Formula	Symmetry	Case	Theory	Remark	Result
OH overlayer on Ir(211)	-	1.09 nm² cell	optB88-vdW//rev-vdW-DF2	at best metastable in rev-vdW-DF2; lies above a mixture of thinner and denser layers in rev-vdW-DF2	integral formation energy per adsorbate at 7.3 nm⁻², H2O(g)/H2(g) references -0.34 eV; integral formation energy per adsorbate at 9.1 nm⁻², H2O(g)/H2(g) references -0.31 eV
BPSG (Si28B6P4O75 model, Si:B:P = 14:3:2)	-	reaction P-O + HF → P-F + H-O of one molecule with one P-O bond, at one 1.56 Å bond picked for a low transition state, with the attacked P bonded to 4 O, and the leaving O to 1 P and 1 Si at an angle of 147° to the bond	r²SCAN+rVV10	this method missed its lab check on reaction energies; the glass is a bond-switching model	energy of the product minus that of the free molecule plus the empty glass -0.55 eV
the reaction Ru(cymene)(chd)* + O* → Ru(cyclo[C(CH(CH3)2)CHCHC(CH2)CHCH])(chd)* + OH* on Ru(0001)	-	chd: 1,3-cyclohexadiene, cymene: p-cymene	optB88-vdW//rev-vdW-DF2	the same calculation in rev-vdW-DF2 missed its lab check	ΔE‡ from the separately adsorbed reactants 1.44 eV
m-HfO2	-	defect pair of an O interstitial and an O interstitial, charge -1, spin 1/2, about C1 symmetry, nucleus: Hf with 7 O at 2.05 to 2.25 Å, 3.02 Å from the atom with the most spin	r²SCAN on HSE06 geometries	this charge is never the stable one	Voronoi spin population of the atom -0.009 electrons
wurtzite OZn	#186	defect pair of O-site F and a Zn monovacancy, charge +1, spin 1, about Cs symmetry, nucleus: Zn with 4 O at 1.94 to 2.01 Å, 2.01 Å from the atom with the most spin, mean of 2 alike, the higher in isotropic coupling's size of 2 such	HSE06	the isotropic part lacks core polarization	⁶⁷Zn isotropic hyperfine interaction A_iso -9.55 MHz; ⁶⁷Zn anisotropic hyperfine constant b (A∥ = a + 2b) -0.93 MHz
single Mo adatom on the Cu(100) surface alloy with 25 at.% Ir in the outermost layer	-	-	PBEsol	the same calculation in r2SCAN+rVV10 missed its lab check on metal adatoms; the adatom is metastable, as it's lower once it enters or rearranges the surface; functionals disagree on its spin; the added element's arrangement is assumed	adatom binding energy relative to the free atom (negative = bound) -4.592 eV
bare W(110) slab	-	MoOCl4 adsorbed on a full inhibitor layer of acetic acid (bound by AcOH → C2H3O2* + ½ H2; 7.4 per nm²), 1.48 nm² cell, gas at 10 Pa	transition-state theory on r²SCAN+rVV10	not checked against measurements; each molecule is taken to wait as the bound ion; the adsorbed precursor is ionized, so this holds only at about one per cell; with estimated vibrations	log10 of the equilibrium site occupancy (fraction of sites) by the intact molecule at 400 °C, neglecting reactions 0.0
gas-phase reaction W(NtBu)2(NMe2)2 → W(NtBu)2H(NMe2) + MeN=CH2	-	-	PBE0-D3(BJ)	-	imaginary frequency of the transition state (absolute value) 169 cm⁻¹; dTS(C-H), breaking bond 1.923 Å; dTS(W-N), breaking bond 2.352 Å; dTS(W-H), forming bond 1.822 Å
rutile GeO2	#136	O-site N	DD-RSH-CAM	this method missed its lab check on levels	zero-phonon line for hole capture in charge state -1 3.41 eV; reorganization energy for hole capture by the q = -1 defect 1.26 eV; avg. phonon energy (h⁺ capture at q = -1) 71 meV; lower bound to the Huang-Rhys S factor for hole capture at a centre in charge state -1 17.7; classical hole capture barrier (q = -1) 0.91 eV; peak emission energy Eem for hole capture at charge -1 (if radiative) 2.14 eV
PtCl2(CO)2 + CH4 → PtH(CH3)Cl2(CO)2 (gas phase, oxidative addition)	-	-	transition-state theory with Eckart tunneling on r²SCAN-D4//ωB97X-D3(BJ)	the same calculation in ωB97M-V missed its lab check on rates; may be far slower at low pressure	log10 of the high-pressure-limit rate constant (cm³ molecule⁻¹ s⁻¹) at 100 °C -42.4; log10 of the high-pressure-limit rate constant (cm³ molecule⁻¹ s⁻¹) at 200 °C -36.0; log10 of the high-pressure-limit rate constant (cm³ molecule⁻¹ s⁻¹) at 300 °C -31.8; log10 of the high-pressure-limit rate constant (cm³ molecule⁻¹ s⁻¹) at 400 °C -28.9
gas-phase dissociative electron attachment e⁻ + Rh(OMe)2 → Rh(OMe) + OCH3⁻	-	-	B2GP-PLYP-D3(BJ)//ωB97X-D3(BJ)	not checked against measurements	0 K thermochemical limit for the reaction 1.57 eV
LaP2Ru2	#139	r2SCAN structure	r²SCAN + spin-orbit coupling	-	ballistic conductance per unit area across the (001) plane 0.669 ×10¹⁵ S/m²; ballistic conductance per unit area across the (100) plane 0.436 ×10¹⁵ S/m²; ballistic conductance per unit area across the (110) plane 0.428 ×10¹⁵ S/m²; ballistic conductance per unit area across the (101) plane 0.500 ×10¹⁵ S/m²; ballistic conductance per unit area across the (111) plane 0.466 ×10¹⁵ S/m²
clean (100) surface of TiN	-	full inhibitor layer of butylsilane (bound by SiH3(nBu) → SiC4H11* + ½ H2), 1.78 nm² cell, 5.6 molecules per nm²	r²SCAN+rVV10	its electronic state is in doubt; the full layer is unfavourable at 200 °C and 100 Pa	largest opening diameter after removal of the most weakly bound molecule 0.5 Å; fraction of the surface shadowed by the molecules' van der Waals spheres 1; diameter of the widest gap between adsorbed molecules 0.1 Å; average height of each molecule's highest atom above the surface 8.3 Å
low-density a-InGaZnO4 model with ρ = 5.24 g·cm⁻³	-	Zn atom (bonded to 4 O; 3.83 Å from the defect) at an O vacancy holding one H (charge -1; as H on metal; the missing O was bonded to 2 In and 2 Zn; nearest metals Zn at 2.1 Å, In at 2.2 Å, In at 2.3 Å, Zn at 2.3 Å and Ga at 3.4 Å)	r²SCAN	such values missed their lab check; a learned potential made the glass; it may ionize in a larger cell; metals trap two of the electrons, and in HSE06 such forms are almost never as stable as charge +1	⁶⁷Zn quadrupolar coupling constant C_Q -32.9 MHz; EFG asymmetry parameter η 0.65
amorphous In-Ga-Zn oxide (In:Ga:Zn = 1:3:2)	-	Ga atom (bonded to 4 O at 1.81 to 1.85 Å), defect-free, quenched sample 7	HSE06 on r²SCAN geometries	such values missed their lab check; a learned potential made the glass; the sign means little, as η is near 1	⁷¹Ga quadrupole coupling constant (C_Q) -8.5 MHz
monoclinic ZrO2	P21/c	N migration by the vacancy mechanism, path: the lowest for long-range travel along one line, on O's site, paired with a vacancy of O, charge -1	HSE06	not checked against measurements	migration barrier Em 2.94 eV
Ge-Si bond oxidation in an aqueous medium with H2O2 as the oxidizing agent (SiGe represented by a Ge(SiH3)3-SiH3 cluster)	-	3 further explicit waters, etchant at 1 mol/L, one-step oxidation	ωB97M-V/C-PCM//B3LYP-D4	this method missed its lab check	ΔG(separated reactants → reactant complex) at 25 °C 34.1 kJ/mol; Gibbs energy of the transition state relative to the separated reactants (Ge-O forms, Si-O forms, Ge-Si breaks, O-O breaks and 3 H transfers, 25 °C) 136.7 kJ/mol; relative Gibbs energy of the post-reaction complex (25 °C, separated reactants as zero) -375.8 kJ/mol
WO2Cl2···N2H4 precursor complex on the gas-phase protolysis pathway to WO2(NH2NH)Cl + HCl	-	singlet	ωB97M-V//ωB97X-D3(BJ)	not checked against measurements	enthalpy at 298 K with respect to the infinitely separated reactants -97.0 kJ/mol
amorphous indium gallium zinc oxide with an atomic ratio of In:Ga:Zn = 3:2:1	-	metal atom (of those within 4 Å) whose 1s level changes most at an O vacancy (charge +2)	HSE06 on r²SCAN geometries	such values missed their lab check, which had only other elements; a learned potential made the glass	mean magnitude of the ¹¹⁵In quadrupolar coupling constant C_Q over 4 sites where that atom is In 291 MHz; min. absolute ¹¹⁵In QCC (C_Q, 4 In sites) 202 MHz; highest absolute value of C_Q(¹¹⁵In) across 4 sites occupied by indium 352 MHz; site-to-site variation in the absolute ¹¹⁵In quadrupole coupling constant C_Q (1σ, 4 indium sites) 67 MHz
dried a-SiO2 substrate with strained Si exposed at the surface and free OH at 1.4 groups/nm²	-	tetrakis(dimethylamido)hafnium adsorbed on a full inhibitor layer of butanethiol (bound by BuSH → C4H9S* + H*; 0.7 per nm²), 1.45 nm² cell	transition-state theory on optB88-vdW//r²SCAN+rVV10	not checked against measurements; one patch of a glass that a learned potential made; the slab has a lower form; with estimated vibrations	molecular desorption activation energy from the local Arrhenius slope at 250 °C 2.05 eV; log10 of the first-order rate constant for molecular desorption in s⁻¹ at 150 °C 0.1; log10 of the first-order rate constant for molecular desorption in s⁻¹ at 250 °C 4.7; log10 of the first-order rate constant for molecular desorption in s⁻¹ at 350 °C 7.9
ZnF2(110)	-	reaction Zn(NMe2)* + F* → Zn vacancy + ZnF(NMe2)(g) at a top Zn atom (originally bonded to 5 F), 1.65 nm² cell	ωB97M-V//r²SCAN+rVV10	not checked against measurements	desorption energy (E_des) of the etch product 3.50 eV
NH2⁻ formation from gaseous Ta(NH2)2 by electron-induced ion-pair dissociation, leaving Ta(NH2)⁺	-	-	B2GP-PLYP-D3(BJ)//ωB97X-D3(BJ)	not checked against measurements; a ground state's spin is unsure	0 K thermochemical limit for the reaction 10.70 eV
4H-CSi	#186	defect pair of C-site O and C-site O, in its lowest form at each charge	r²SCAN	not checked against measurements	trap level Et − Ev (0/1−) 2.60 eV; pressure coefficient of the (0/-1) transition level relative to the valence band maximum -1 meV/GPa; pressure derivative of the (0/-1) level depth below the conduction-band minimum 4 meV/GPa
CH2CHCCH adsorbed on Si-terminated hexagonal MoSi2(10-11)	-	-	rev-vdW-DF2	-	ΔE_ZPE,ads 0.09 eV; net Bader charge of the adsorbate -2.67 e; ΔΦ upon adsorption (1 adsorbate per 1.07 nm²) -0.63 eV; highest harmonic vibrational frequency of the adsorbate 3018 cm⁻¹
sinoite (N2OSi2)	-	defect pair of Si-site B and a N monovacancy, charge -1, spin 1/2, about C1 symmetry, nucleus: N with 3 Si at 1.71 to 1.83 Å, 3.2 Å from the atom with the most spin	r²SCAN on HSE06 geometries	this charge is never the stable one; in a test radical the isotropic part was over 25% off the all-electron value	¹⁴N isotropic hyperfine coupling constant 28.5 MHz; ¹⁴N dipolar HFCC A_dip (A∥ = A_iso + 2A_dip) 1.60 MHz
amorphous Ga-Zn oxide (Ga:Zn = 5:1)	-	Ga atom (bonded to 4 O; 3.39 Å from the defect) at an O vacancy holding two H (charge 0; as two H on metals; the missing O was bonded to 3 Ga; nearest metals Ga at 1.6 Å, Ga at 2.0 Å, Ga at 2.1 Å, Ga at 3.5 Å and Ga at 3.5 Å)	LAK on r²SCAN geometries	such values missed their lab check; a learned potential made the glass	⁷¹Ga quadrupole coupling constant (C_Q) 22.9 MHz
dimer-reconstructed Si(100)-(2×1) surface with each dimer atom capped by one F	-	etch step F2(g) → F (on a further Si and a further Si) + F (on the site's own Si), with the surface's Si-Si parted (the first reaction of F2 near the Si-Ge back bond of (*Ge)2SiF2; once the site has reacted with 1 F2; Ge in place of three of the site's Si neighbours), 1.18 nm² cell	r²SCAN+rVV10	the saddle may be that of another motion	ΔE_ZPE for the barrier measured from the adsorbed state -0.01 eV; ΔZPE‡ (separated reactants → TS) 0.02 eV
interstitial H in amorphous Ga-Zn oxide (Ga:Zn = 1:2)	-	156-atom sample no. 1, Fermi level at the conduction band minimum, against ½H2	HISS	a learned potential made the glass; not checked against measurements	defect formation energy at the lowest-energy site, q = +1 0.01 eV; formation energy at the energetically preferred site for net charge -1, taking only the hydride form for the -1 state -0.32 eV; most-stable-site formation energy (charge -1, OH plus two adjacent trapped electrons) -0.12 eV
the gas-phase dissociative electron attachment e⁻ + Ni(NMe2) → Ni + NMe2⁻	-	-	ωB97M-V//ωB97X-D3(BJ)	not checked against measurements; the double hybrid and the other functionals disagree	0 K thermochemical limit for the reaction 1.78 eV
gas-phase dissociative electron attachment e⁻ + ZnMe(hmds) → ZnMe⁻ + hmds	-	hmds: bis(trimethylsilyl)amido	B2GP-PLYP-D3(BJ)//ωB97X-D3(BJ)	not checked against measurements	0 K thermochemical limit for the reaction 3.41 eV
beta-N4Si3	-	As at an interstitial site, charge +2, 1 unpaired electron, no free-carrier scattering, 1e20 defects/cm³, averaged over directions	PBEsol (partly with r²SCAN force constants) + T-matrix and Boltzmann transport	the same calculation in r2SCAN missed its lab check on dopants that give free carriers; the defect's scattering is probably a little low; leaves out scattering by the defect's spin or reorientation; this method makes the pure crystal's conductivity far too high; a defect's relative effect may be much too large; rough, as an atom is too loosely held to be harmonic	relative decrease in lattice thermal conductivity κL at 300 K 40 %
AlRh	#221	free-standing [111] nanowire (d = 1.55 nm), 74 atoms per repeat, as Al37Rh37	r²SCAN	not checked against measurements	formation energy per atom relative to the parent bulk crystal at 0 K 0.482 eV atom⁻¹; energy relative to bulk, normalised to the nominal surface area (T = 0 K) 2.27 J m⁻²